First-principles data

hexagonal La2O3 in P-3m1, Ge on La's site next to interstitial O, charge +2, spin 1/2, about C1 symmetry, nucleus: La with 7 O at 2.34 to 2.81 Å, 4.78 Å from the atom with the most spin | DD-PBE0 on HSE06 geometries | atomic spin population (Voronoi partitioning) 0.001 electrons
4H-SiC, Sc substitutional on Si adjacent to the O interstitial, 4H polytype, charge +1, spin 1, on the quasi-cubic site of Si, about C1 symmetry, nucleus: Si with 4 C at 1.83 to 1.88 Å, 1.83 Å from the atom with the most spin, mean of 2 alike | DFT-HSE06 (remark: the ground state is unsure) | atomic spin population (Voronoi partitioning) 0.005 electrons | Ns↑ − Ns↓ in the atom's PAW sphere -0.003 electrons | local p-channel spin population (PAW-sphere projection) -0.009 electrons | d contribution to the site's PAW-sphere spin magnetisation 0.010 electrons
monoclinic HfO₂ in P2₁/c, No. 14, Nb substitutional on Hf adjacent to a Sc substitutional on Hf, charge -1, spin 1/2, about C1 symmetry, nucleus: Hf with 7 O at 2.05 to 2.25 Å, 3.4 Å from the atom with the most spin | r2SCAN on HSE06 geometries | atomic spin population (Voronoi partitioning) 0.009 electrons
ordered Hf₀.₅Zr₀.₅O₂ in Pc, No. 7, Ti substitutional on Hf adjacent to the H interstitial, polar orthorhombic phase, Hf and Zr in alternate (001) planes, charge 0, spin 1/2, about C1 symmetry, nucleus: Zr with 7 O at 2.04 to 2.26 Å, 3.33 Å from the atom with the most spin | DFT-HSE06 | atomic spin population (Voronoi partitioning) 0.002 electrons | Ns↑ − Ns↓ in the atom's PAW sphere 0.001 electrons | d contribution to the site's PAW-sphere spin magnetisation 0.002 electrons